Calculated properties

CuAl (No. 131), on the lattice of AgAl | r²SCAN | mean nearest-neighbor separation 2.763 angstrom | avg. NN distance at the Cu site (12 neighbors) 2.841 angstrom
ordered Ta₁.₅Nb₀.₅Rh₂In (No. 38) | HSE | electronic DOS in a window of about ±0.2 eV centered on the Fermi energy 0.404 states/eV per atom
CoRh₂Pd (No. 119) | GGA-PBEsol | electronic DOS in a window of about ±0.2 eV centered on the Fermi energy 1.599 states/eV per atom | mean Fermi speed 2.623 10⁵ m/s | spin polarization around the Fermi energy -12.97 % | G_VRH 116.2 GPa | VRH-averaged elastic modulus E 300.3 GPa | C11 341.1 GPa
α-Cs₃Sb₂Cl₉ (No. 164) | GGA-PBEsol | lowest Γ-point phonon frequency excluding acoustic modes (imaginary reported as negative) 23.35 cm⁻¹
SrMg₂As₂ (No. 164) | TASK | calculated band gap E_g 2.47 eV
YSc₄InN₆ (No. 6) | GGA-PBEsol | directionally averaged hole effective mass (harmonic mean) 0.417 m_0 | G_VRH 135.5 GPa | VRH-averaged elastic modulus E 330.3 GPa | Γ-point frequency of the computational cell's topmost phonon branch 631.6 cm⁻¹ | mixing energy relative to Sc₅InN₆ and Y₅InN₆ in the P2/m structure 24.84 meV per atom | VRH Poisson's ratio 0.219
ordered In₀.₂Ga₀.₈P₀.₄As₀.₆ (No. 160) | GGA-PBEsol | volume per atom 22.7 A^3/atom
PbSb₂SnO₆ (No. 146) | HSE | K_0 50 GPa